Calculations on Cd$_{2}$SnSe$_{2}$S$_{2}$ in #1 with LDA (remark: doubtful: it includes the strain energy of another functional's geometry) yield a ΔH$_{mix}$ relative to Cd$_{2}$SnSe$_{4}$ (I$\bar{4}$) and Cd$_{2}$SnS$_{4}$ (I$\bar{4}$) of 0.545 meV/atom.